DFT results

At the PBEsol+DMFT level, Te substituting for Ru in RuAl2 (Fddd) (1 in 8) shows a largest long-lived d-shell local moment in the paramagnetic state of 0.041 μB and a largest unscreened (instantaneous) d-shell local moment of 1.415 μB.
According to r2SCAN, the (001) surface of TaNiGe (Pnma) (10.7 Å film) has a mean NN distance of 2.450 Å, a film thickness t from the outermost nuclear positions of 9.555 Å and a shortest interatomic distance of 2.340 Å.
At the r2SCAN level, Ga incorporated on the Ge sublattice in Cu2ZnGeTe4 (I-4) (1/5 substitution) shows an energy of substitution of -0.98 eV.
At the HSE06 level, Ag incorporated on the W sublattice in D019 WIr3 (1/6 substitution) shows a DOS near E_F (about ±0.4 eV) of 0.352 states/eV per atom.